formula & symmetry & functional & spectral width of Eu(II) luminescence at 300 K [meV] \\
\hline
CsRbLu2O4 & Pnma & a calculation of Eu²⁺'s light (r2SCAN+U ΔSCF and a learned potential's force constants) & 408 \\